compound  space group  theory  shear modulus [GPa]  Young's modulus [GPa]
Te₂Y  Immm  r2SCAN+rVV10  23.5  61
B₂Fe₅Y  Immm  r2SCAN meta-GGA  102  256
InMg₂O₆Sb  R3  r2SCAN meta-GGA  88  224
Al₂CS  R3̄m  r2SCAN meta-GGA  28  69